Calculated properties

NiMgHo in No. 189 by PBEsol -> V/N 19.0 Å³/atom
SrAl(HAsO₄)(AsO₄)·2H₂O in No. 4 by HSE06 -> calculated energy band gap 5.84 eV
Co₄Fe₃ (001) surface in No. 139 by r2SCAN -> work function Φ 4.03 eV
Nb₂SnO₆ in No. 15 by HSE06 -> HSE06 Fermi surface complexity factor for electrons 3.6, effective mass m* of electrons along the axis of smallest mass from the HSE06 hybrid functional 1.62 m0, largest principal electron effective mass (HSE06) 4.07 m0, HSE06 minimum direct CB1–CB2 splitting near the CBM 0.16 eV, assured HSE06 conduction-band complexity factor 3.6, assured DOS mass md* for electrons from HSE06 5.00 m0
Cu₂TmSi₂ (101) surface in No. 139 by r2SCAN -> work function Φ 3.30 eV
PbCd₂As₄ (102) surface in No. 62 by r2SCAN -> surface energy σ 0.43 J/m2
CdCaO₂ in No. 166 by r2SCAN -> net magnetization 0.00 μB per atom
CaNiIn4 in Cmcm, (010) surface, no spin by r2SCAN+rVV10 -> surface energy σ 1.00 J/m2
Sc12C5N in C2/m by r2SCAN -> V/N 17.5 Å³/atom
Ag₆SiO₈Se in No. 141, neutral point defect V_Ag, silver chemical potential at its upper limit by r2SCAN -> E_form 0.74 eV
Zr₅Si₃N (112̄2) surface in No. 193 by r2SCAN -> work function Φ 3.52 eV
BeSr₂N₂ in No. 139, neutral point defect V_N, nitrogen chemical potential at its upper limit by r2SCAN -> E_form 3.15 eV
CaGa2S4 in Cccm, (011) surface by r2SCAN -> surface energy σ 0.25 J/m2
TiIrGe in Pnma, (100) surface by r2SCAN (remark: on (100), O next to Ti, H to Ir and Ti) -> dissociation barrier of adsorbed H₂O (r2SCAN) 0.49 eV, EFS(H₂O dissociation, adjacent fragments, r²SCAN) -1.67 eV, H₂O dissociation TS energy (r2SCAN) -0.598 eV
BiGeTe3 in P-31m by G0W0 with spin-orbit coupling -> calculated energy band gap 0.36 eV
BiCaLi (102) surface in No. 62 by r2SCAN+rVV10 -> surface energy σ 0.78 J/m2